Simulation summary

Q: What does PET-MAD-S 1.6 (machine-learned potential) give for a neutral vacancy on the silicon sublattice (VSi) (site 3 of 8) in Zr2Ti5NiSi8 (#6) (32-atom host supercell, chemical potentials taken from the elemental phases)?
A: The E_form is 1.48 eV.

Q: What does r²SCAN+D3(BJ)-ATM give for a neutral vacancy on the platinum sublattice (VPt) in CaPtZnAl2 (#107) (25-atom host supercell, chemical potentials taken from the elemental phases)?
A: The E_form is 3.04 eV.

Task: estimate the HSE06+D3(BJ) result for a two-dimensional crystal of HfTaSe2Te2 (#12) (number of layers: 1).
Answer: theoretical E_gap 0.00 eV

Q: What does PBEsol give for oxygen-site nitrogen (NO) (site 3 of 3) in La2CrO6 (#15) (sublattice concentration 1/24)?
A: The M_tot per cell is 1 μB and the highest spin moment of any atom is 0.732 μB.

Q: What does GAM give for Ba4Ag3Al (#25)?
A: The N(E) within ~0.4 eV of EF is 0.918 states/eV per atom.

Task: estimate the Stillinger-Weber (force field) result for ordered Hg0.4Zn0.6S0.4Te0.6 (#44).
Answer: VRH shear modulus G 21.75 GPa, Hill Young's modulus EH 58.85 GPa, Hill-averaged Poisson ratio 0.353, aggregate compressional wave velocity VP 3.835 km s⁻¹, transverse elastic wave velocity in the polycrystal 1.829 km s⁻¹ and Debye temperature from elastic constants 205.0 K

Q: What does r2SCAN give for a Ca3LaGe2(110) slab (#26) (d_slab = 12.7 Å)?
A: The surface energy σ is 0.90 J/m^2.

Q: What does optPBE-vdW give for the (11-20) surface of ZrNb2WN4 (P3m1) (7.4 Å film)?
A: The E_vac − EF is 4.11 eV.

Task: estimate the HSE06 result for a neutral titanium-on-niobium antisite (TiNb) in Ti3TaNb2Ru6 (#164) (36-atom host supercell, chemical potentials taken from the elemental phases) (remark: doubtful: it includes the strain energy of another functional's geometry).
Answer: E_form -1.50 eV

Task: estimate the HISS result for a Mg6AuBi2(10-10) slab (#189) (d_slab = 13.2 Å).
Answer: N(E) within ~0.2 eV of EF 0.106 states/eV per atom

Q: What does r2SCAN give for Pt4I3Br9 (P1)?
A: The average distance between Br and its 2 nearest neighbours is 2.622 angstrom.

Q: What does HSE06 give for niobium-site manganese (MnNb) in monoclinic fergusonite lutetium niobate (x_Mn = 12.5%)?
A: The a is 7.021 angstrom, the unit-cell edge length b is 10.89 angstrom, the lattice constant c is 5.035 angstrom, the avg. dopant–NN distance (4 neighbors) is 1.701 angstrom and the change in cell volume per atom is -0.268 %.